First-principles data

* Cu1 La2 Pd1 in Fm-3m, No. 225: GGA-PBEsol lowest optical phonon at the zone centre (negative if imaginary) 49.73 cm⁻¹